{"compound": "OH-terminated Si(111) (one OH per surface Si atom)", "system": "gain peak (mostly the antisymmetric deformation of CH3 bonded to Si) in the infrared difference spectrum (after less before, reacting groups only, field normal to the surface, 20 cm-1 line width) of the step O-H* + SiMe3(NMe2) → O-SiMe3* + HNMe2, 1.2 nm² supercell", "method": "r²SCAN+rVV10", "remark": "an idealized termination; the product may have lower forms", "harmonic wavenumber [cm-1]": 1471}
{"compound": "α-cristobalite SiO2(101) with 4.9 single silanols per nm²", "system": "band of the bend of OH bonded to Si (the lower in wavenumber of 2 such; one mode per cell) at the reacting site after the step O-H* + SiMe3(NEt2) → O-SiMe2(NEt2)* + CH4, 1.6 nm² cell", "method": "PBEsol", "remark": "such values missed their lab check in r2SCAN+rVV10; the product may have lower forms", "harmonic wavenumber [cm-1]": 1056}